DFT-r2SCAN gives ZnGa₃Al₄ intermetallic in Imm2, #44 a Zn 3d projected DOS at the Fermi level (states/eV per Zn atom) of 0.012, a Ga 4s projected DOS at the Fermi level (states/eV per Ga atom) of 0.083, a Ga 4p projected DOS at the Fermi level (states/eV per Ga atom) of 0.30 and an Al 3p projected DOS at the Fermi level (states/eV per Al atom) of 0.23.
DFT-r2SCAN predicts that calcium palladium phosphide (Ca₂PdP) in P2₁/m, #11 has a Ca 3d projected DOS at the Fermi level (states/eV per Ca atom) of 0.39, a Pd 4d projected DOS at the Fermi level (states/eV per Pd atom) of 0.22 and a P 3p projected DOS at the Fermi level (states/eV per P atom) of 0.56.
DFT-r2SCAN gives silver magnesium chromium selenide (AgMgCr₄Se₈) in F4̄3m, #216 an Ag 4d projected DOS at the Fermi level (states/eV per Ag atom) of 0.34, a Cr 3d projected DOS at the Fermi level (states/eV per Cr atom) of 0.26 and a Se 4p projected DOS at the Fermi level (states/eV per Se atom) of 0.51.
DFT-r2SCAN gives Sc₃Pt intermetallic in Pnma, #62 a Sc 3d projected DOS at the Fermi level (states/eV per Sc atom) of 1.13 and a Pt 5d projected DOS at the Fermi level (states/eV per Pt atom) of 0.14.
DFT-r2SCAN predicts that IrCuIn₄ intermetallic in I4/mcm, #140 has an Ir 5d projected DOS at the Fermi level (states/eV per Ir atom) of 0.56, a Cu 3d projected DOS at the Fermi level (states/eV per Cu atom) of 0.13, an In 5s projected DOS at the Fermi level (states/eV per In atom) of 0.12 and an In 5p projected DOS at the Fermi level (states/eV per In atom) of 0.38.
DFT-r2SCAN predicts that Sr2Pd2Ga in Immm has a Sr 4d projected DOS at the Fermi level (states/eV per Sr atom) of 0.34, a Pd 4d projected DOS at the Fermi level (states/eV per Pd atom) of 0.18, a Ga 4s projected DOS at the Fermi level (states/eV per Ga atom) of 0.037 and a Ga 4p projected DOS at the Fermi level (states/eV per Ga atom) of 0.73.
DFT-r2SCAN predicts that Pt2MnGa in I4/mmm has a Pt 5d projected DOS at the Fermi level (states/eV per Pt atom) of 0.16, a Mn 3d projected DOS at the Fermi level (states/eV per Mn atom) of 0.31, a Ga 4s projected DOS at the Fermi level (states/eV per Ga atom) of 0.037 and a Ga 4p projected DOS at the Fermi level (states/eV per Ga atom) of 0.27.
DFT-r2SCAN predicts that TiFeNiIr intermetallic in Pmmm, #47 has a Ti 3d projected DOS at the Fermi level (states/eV per Ti atom) of 0.41, a Fe 3d projected DOS at the Fermi level (states/eV per Fe atom) of 0.83, a Ni 3d projected DOS at the Fermi level (states/eV per Ni atom) of 0.37 and an Ir 5d projected DOS at the Fermi level (states/eV per Ir atom) of 0.31.